Computed values

[GGA-PBEsol] VFe5S8 (Pm): volume = 14.7 A^3/atom
[rev-vdW-DF2] Sb2S3 (P21/m): me* = 0.29 mₑ